According to HSE06 ΔSCF on r2SCAN geometries, Cl on the S site (Cl(S)) in 2H-tungsten disulphide (2H polytype, at the measured lattice, charge +1, atom: W with 5 S at 2.39 to 2.40 Å and 1 Cl at 2.47 Å, 2.5 Å from the defect) (remark: such values missed their lab check, which had only other elements) has a ΔBE(W 4f) vs. defect-free bulk of 0.70 eV.
At the harmonic transition-state theory on RPBE//rev-vdW-DF2 level, the reaction Ru(tmm)(CO)* → Ru(tmm)* + CO* on Ru(10-11) (tmm: trimethylenemethane) shows a log10 k_fwd (s⁻¹) at 200 °C of 11.8, a log10 k_fwd (s⁻¹) at 300 °C of 12.0, a log10 k_fwd (s⁻¹) at 400 °C of 12.2 and a common logarithm of the rate constant of the back reaction in s⁻¹ per site, at 300 °C and unit coverages of 11.0.
According to transition-state theory on optB88-vdW//r2SCAN+rVV10, the reaction O-H* + Ru(EtCp)2 → O-Ru(EtCp)* + EtCpH (Ru(EtCp)2 = bis(ethylcyclopentadienyl)ruthenium) at a full inhibitor layer of butyl(dimethylamino)dimethylsilane (bound by SiMe2(nBu)(NMe2) + H* → SiC6H15* + C2H7N; 2.1 per nm²), less one molecule per cell, on amorphous SiO2 film surface with an areal OH density of 4.1/nm² (in-plane cell area 1.45 nm², pressure of the gas 10 Pa) (remark: not checked against measurements; one patch of a glass that a learned potential made; the separated products may be too high; the slab has a lower form; with estimated vibrations) has a kB T² d ln k_des/dT for the gaseous product at 250 °C of 1.44 eV and a common logarithm of k_des in s⁻¹ for the volatile product at 250 °C of 3.0.
According to r2SCAN-D4/SMD//B3LYP-D4, the aqueous reaction of HF with Si(NHSiH3)2(NH2)–NH2 (a molecular model of silicon nitride) to cleave the Si–N linkage (with 3 extra explicit water molecules and 1 M etchant, via an associative route) (remark: this method missed its lab check) has a complexation free energy at 25 °C (reactant complex minus separated reactants) of -6.5 kJ mol⁻¹, a ΔG‡(TS1) vs. separated reactants (Si–F formation, 25 °C) of 11.2 kJ mol⁻¹, a Gibbs free energy at 25 °C of adduct intermediate Int1 referenced to the infinitely separated reactants of -49.9 kJ mol⁻¹, a G(INT2, adduct) − G(separated reactants) at 25 °C of -50.2 kJ mol⁻¹, a G_rel(TS2) at 25 °C (Si–N bond rupture, isolated reactants = 0) of -25.9 kJ mol⁻¹ and a relative Gibbs energy of the post-reaction complex (25 °C, separated reactants as zero) of -95.7 kJ mol⁻¹.